Ca3NiGa3 (P-1), Fe substituting for Ni, 1 in 4 by DFT-PBEsol -> energy of substitution 1.08 eV
cinnabar-type CdTe (P3121), V substituting for Cd, 1 in 12 by r²SCAN+D3(BJ) -> calculated largest spacing between adjacent energy levels near the Fermi level 0.889 eV, calculated occupied-unoccupied gap 0.889 eV [measured: undoped CdTe (F-43m): band gap = 1.45 eV (298 K)]
Y2ScAlO6 (P2_1/c, #14), (010) surface plane, 5.5 Å film by WC -> E_vac − E_CBM 2.19 eV
Hf2Zr2CN (Cmmm, #65), (100) surface plane, 7.5 Å film by DFT-r2SCAN -> N(E) within ~0.2 eV of E_F 0.742 states/eV per atom
Hf5Al11 (P4mm, #99), neutral vacancy on the Al sublattice (site 4 of 7), 32-atom cell by DFT-r2SCAN -> N(E) within ~0.4 eV of E_F 0.366 states/eV per atom
Ir3Ni5Si8 (Cm, #8), neutral vacancy on the Si sublattice (site 5 of 6), 32-atom cell by DFT-r2SCAN -> mean outward displacement of first-shell atoms from the defect site -0.001 Å, largest displacement of a host atom 0.220 Å
RbSrCl2Br (P4/mbm, #127), (100) surface plane, 7.6 Å film by DFT-HSE06 -> calculated energy gap 5.79 eV
RaAgSF (P4/nmm, #129), (100) surface plane, 6.4 Å film by DFT-r2SCAN -> ionization potential (IP) 3.77 eV
La3Al4Ge2 (C2/m, #12), Zn on the Ge site, 1 in 6 by DFT-HSE06 -> energy of substitution 0.98 eV
Ta2Fe3Ga (P63/mmc) by mTASK -> N(E) within ~0.4 eV of E_F 0.610 states/eV per atom, spin polarisation near the Fermi level 41.20 %, largest on-site spin moment 2.479 μ_B
MgSn3O4, nanosheet by DFT-r2SCAN -> ionization potential (IP) 5.27 eV
SrRuOsO6 (P312, #149), N on the O site, 16.7% N by HSE12s (remark: doubtful) -> total spin magnetic moment of the cell 1 μ_B, largest on-site spin moment 1.679 μ_B